DFT-PBEsol gives LuPtGa₂ (P4/mmm, no. 123) a ΔHf of -0.70 eV atom⁻¹.
PBE+D3 predicts that Na₂Ca₆BiSbO₁₂ (R3̄, no. 148) has a reciprocal of the direction-averaged inverse hole effective mass of 2.379 m₀.
SevenNet-0+D3(BJ) (machine-learned potential) gives SnSiO4 (F-43m) a bulk modulus B0 of 104 GPa.
HSE03 gives VO₂ (I4/m, no. 87) a net magnetization of 0.33 μ_B/atom.
SevenNet-0 (machine-learned potential) predicts that WAsBr (P6̄m2, no. 187) (remark: doubtful: it includes the strain energy of another functional's geometry) has a ΔHf of 0.00 eV atom⁻¹.
PET-OMAD-S (machine-learned potential) predicts that BaAlSi (P-6m2) (-1.5% biaxial strain in the (0001) plane) has an elastic strain energy of 5.067 meV/atom and a mean in-plane stress (negative in compression) of -2.168 GPa.
DFT (r2SCAN) predicts that AgO (P4₂/mmc, no. 131) (remark: without LO-TO splitting) has a maximum zone-center phonon frequency (no LO-TO splitting) of 469 cm-1.
DFT (r2SCAN) predicts that Li2NiMn3O8 (R-3m) (+0.5% biaxial strain in the (0001) plane) (remark: not the ground state) has a theoretical energy gap of 0.75 eV.
revPBE gives NiPd₂Zn (P4/mmm, no. 123) a cell volume per atom of 14.0 Å³ per atom.
DFT-PBEsol gives Cu₂S (P4₃2₁2, no. 96) (+1% [110] uniaxial strain, lateral dimensions fixed) a frequency of the lowest Γ-point optical mode (negative values denote imaginary frequencies) of 53.68 cm-1.
DFT-PBE gives rock-salt NbC (Fm3̄m, no. 225) an average DOS within approximately ±0.2 eV of the Fermi level of 0.370 states/eV per atom, a Fermi velocity averaged over the Fermi surface of 8.027 10⁵ m/s, an arithmetic mean of the Voigt and Reuss shear moduli of 212.0 GPa, a polycrystalline Young's modulus (Hill) of 515.9 GPa, an elastic stiffness coefficient c11 of 673.9 GPa and an elastic stiffness coefficient c12 of 118.0 GPa. Measurements on NbC (Fm-3m) find a shear modulus of 182 GPa, a Young's modulus of 580 GPa, a C11 of 620 GPa (rock salt, single crystal) and a C12 of 200 GPa (rock salt, single crystal).
DFT-PBEsol gives Pb₃Si (R3m, no. 160) a ΔHf of 0.44 eV atom⁻¹.